Calculated properties

Crystal, Symmetry, Case, Functional, Remark, Result
BaPd₄B, Pnma, "r2SCAN-relaxed structure, b < a < c", r²SCAN + Boltzmann transport with a constant mean free path, "this method missed its lab check; the mean Hall coefficient's sign depends on the scattering that is assumed; the bands' parts of the mean Hall coefficient nearly cancel, so unequal scattering could change even its sign; so anisotropic that a polycrystal's value can lie far from the mean", "normal Hall coefficient at 295 K (low field along a, negative for n-type conduction) 15.5 ×10⁻¹⁰ m³/C; ordinary Hall effect (OHE) coefficient in a weak b-axis magnetic field at 295 K (negative for electrons) -3.52 ×10⁻¹⁰ m³/C; initial slope dρ_H/dB of the ordinary Hall resistivity at 295 K for B ∥ c (negative if electron-like) -8.53 ×10⁻¹⁰ m³/C; directionally averaged low-field Hall coefficient R_0 at T = 295 K 1.14 ×10⁻¹⁰ m³/C"
one Cu atom adsorbed on two epitaxial Cu monolayers constrained to the in-plane lattice of their Ru(0001) substrate, -, -, transition-state theory on RPBE with r²SCAN+rVV10's prefactor, "not checked against measurements; the added element's arrangement is assumed; the prefactor is assumed, and may be tenfold off", exchange rate per path with a surface atom at 25 °C 0.050 s⁻¹; exchange rate per path with a surface atom at 100 °C 28 s⁻¹; exchange rate per path with a surface atom at 250 °C 37000 s⁻¹; exchange rate per path with a surface atom at 400 °C 2e+06 s⁻¹
zinc-blende boron nitride, -, Znᵢ center, r²SCAN with HSE06 band edges, a lower state may be missing; a further charge may be stable, most positive stable charge state 2 e
one B atom on free-standing pristine monolayer h-BN, -, -, rev-vdW-DF2 on r²SCAN+rVV10 geometries, barely checked against measurements, "binding energy E_b at the lowest-energy site (with respect to the isolated atom, positive for binding) 0.66 eV"
the aqueous cleavage of the Zr-O bond of Zr(OH)2F-OZr(OH)3 (a cluster model of ZrO2) by F⁻, -, "3 further explicit waters, etchant at 1 mol/L, a path on which the metal first binds the new group", ωB97M-V/SMD//B3LYP-D4, "this method missed its lab check; the metal has fewer neighbors than in many solids, so may react far more easily than its film; the metal may hold too few waters; ωB97M-V's barriers on metals are below measured ones; forms with a further bridge, which can be much lower, were left out", gas-phase electronic energy component of the Gibbs free energy of activation at 25 °C 52.8 kJ/mol; continuum solvation correction ΔΔG_solv to the free-energy barrier at 25 °C -2.4 kJ/mol; ΔZPVE term in ΔG‡ (25 °C) 3.1 kJ/mol; ΔH_therm contribution to ΔG‡(25 °C) -2.7 kJ/mol; −TΔS contribution to ΔG‡ at 25 °C 5.8 kJ/mol
β-Si3N4(0001) with 6.0 NH2 and 6.0 NH per nm², -, "band of the antisymmetric N-H stretch of weakly hydrogen-bonded NH2 bonded to Si (2 modes per cell) at the reacting site before the step N-H* + SiMe2(NMe2)2 → N-SiMe2(NMe2)* + HNMe2, 1.5 nm² cell", PBEsol, not checked against measurements, out-of-plane IR intensity per cell 15 km/mol
"MgO(111) after surface hydroxylation, with 13.1 OH/nm² in bridging positions", -, "adsorbed product of the step O-H* + HfCl4 → O-HfCl3* + HCl, adsorbed at a surface density of 1.09 × 10¹⁴ per cm²", r²SCAN on r²SCAN+rVV10 geometries, the product may have lower forms, adsorbate-induced vacuum level shift relative to the adsorbate-free surface 3.38 eV
m-hafnium oxide, -, "B_Hf center, charge 0, spin 1/2, about C1 symmetry, nucleus: O with 3 Hf at 2.05 to 2.10 Å, 2.83 Å from the atom with the most spin", DD-PBE0 on HSE06 geometries, -, ¹⁷O isotropic hyperfine coupling constant -4.05 MHz; ¹⁷O anisotropic hfi parameter (A∥ − a)/2 -2.43 MHz; ¹⁷O NQCC 0.90 MHz; spin-up minus spin-down electron count in the atom's Voronoi cell 0.011 electrons
monoclinic zirconia, -, "Bi_Zr center, charge-state-specific ground-state geometry", DD-r²SCAN, not checked against measurements, "lowest eigenvalue of the elastic dipole tensor in charge state +1, with the Fermi level at the VBM (positive for lattice expansion) -1.4 eV; middle eigenvalue of the elastic dipole tensor, charge state +1, E_F at the valence band maximum (positive for lattice expansion) 3.6 eV; highest elastic dipole principal value for the defect with charge +1, Fermi level at the top of the valence band (expansion positive) 5.3 eV"
cobalt disilicide (CoSi₂), Fm3̄m, "fluorite-type structure, in uniaxial strain normal to (100), lateral lattice held", r2SCAN, "run without spin, though a magnetic state lies lower at the highest stress", spacing of the Si-Si neighbours stretched most by the load at 0% strain in tension 2.656 angstrom; spacing of the Si-Si neighbours stretched most by the load at 1.2% strain in tension 2.688 angstrom; spacing of the Si-Si neighbours stretched most by the load at 3% strain in tension 2.736 angstrom; spacing of the Si-Si neighbours stretched most by the load at 6% strain in tension 2.816 angstrom; spacing of the Si-Si neighbours stretched most by the load at 9% strain in tension 2.895 angstrom; spacing of the Si-Si neighbours stretched most by the load at 12% strain in tension 2.975 angstrom
isolated neutral Kr–Re atom pair, -, "spin treatment: unrestricted, state: lowest found", scalar-relativistic Hartree-Fock, unlike r2SCAN's, net unpaired electron count at an internuclear distance of 1.1 Å 3; net unpaired electron count at an internuclear distance of 1.3 Å 3; net unpaired electron count at an internuclear distance of 1.8 Å 5
amorphous SiO2 with 4.1 OH per nm², -, "reaction O-H* + O-Zr(NMe2)3* → (O)2Zr(NMe2)2* + HNMe2 (later ligand exchange; following O-H* + Zr(NMe2)4 → O-Zr(NMe2)3* + HNMe2; the grafted Zr is bonded to one O of the surface), 1.45 nm² cell", HSE06-D3(BJ)//r²SCAN+rVV10, r2SCAN+rVV10 missed its lab check on barriers; may be largely strain; one patch of a glass that a learned potential made, E_act 0.16 eV
a-In–Ga–Zn–O with cation ratio In:Ga:Zn = 1:4:1, -, "O atom (bonded to 2 Ga and 1 Zn; 3.32 Å from the defect) at interstitial H (charge +1; as a hydroxyl; nearest metals Ga at 2.5 Å, Zn at 2.5 Å, In at 3.0 Å, Ga at 3.4 Å and In at 3.4 Å)", HSE06 on r²SCAN geometries, such values missed their lab check; a learned potential made the glass, ¹⁷O quadrupolar coupling constant C_Q 6.67 MHz
MoO(C₆H₆)(a) → MoO(a) + C₆H₆(a) on the molybdenum (111) surface, -, -, harmonic transition-state theory on rev-vdW-DF2, "this method missed its lab check on barriers; no saddle, as the path falls straight to the products", "log10 of the forward rate constant in s⁻¹ at 200 °C 6.3; log10 of the forward rate constant in s⁻¹ at 300 °C 7.5; log10 of the forward rate constant in s⁻¹ at 400 °C 8.4; log10(k_rev/s⁻¹) at 300 °C, per site at unit coverages 9.2"
bare TiN(100), -, "reaction [C2H3O2]* + MoOF4 → F* + [C2H3O2]MoOF3* at a full inhibitor layer of acetic acid (bound by AcOH → C2H3O2* + ½ H2; 5.6 per nm²), 1.78 nm² cell, gas at 10 Pa", transition-state theory on optB88-vdW//r²SCAN+rVV10, "not checked against measurements; each molecule is taken to wait as the bound ion; its electronic state is in doubt; the adsorbed precursor is ionized, so this holds only at about one per cell; with estimated vibrations", "activation energy of the reaction from the adsorbed state, from the local Arrhenius slope at 400 °C 0.64 eV; lg(k/s⁻¹) for the reaction starting from the adsorbed state, 400 °C 6.0; log10 of the site-normalised forward rate (s⁻¹) at 400 °C, reverse step neglected 2.6"
a-InGaZnO₄ (cooling rate 270 K/ps), -, "Ga atom (bonded to 4 O; 3.90 Å from the defect) at an O vacancy (charge +2; the missing O was bonded to 1 In, 1 Ga and 1 Zn; nearest metals In at 1.9 Å, Zn at 2.0 Å, Ga at 2.5 Å, Ga at 3.1 Å and Ga at 3.3 Å)", HSE06 on r²SCAN geometries, such values missed their lab check; a learned potential made the glass, C_Q(⁷¹Ga) 15.5 MHz